DFT results

r2SCAN predicts that Nb3Pd4C3 (space group P3) has a calculated band gap of 0.00 eV.
r2SCAN predicts that rhombohedral YNbF6 (space group No. 166) has a calculated least direct gap of 1.43 eV.
r²SCAN+rVV10 gives ScNbOSe3 (space group Pnma) a volume of 22.5 Å³ per atom.
r²SCAN+DMFT at 600 K with a fixed double counting, paramagnetic predicts that Ti3(CN2)4 (space group P63/mmc) (double counting: fixed, bands: r2scan, kelvin: 600) has a paramagnet's gap by DMFT of 0.0 eV, a paramagnet's largest lasting local moment along one axis by DMFT of 0.45 μB and a largest instantaneous local moment along one axis by DMFT of 1.50 μB.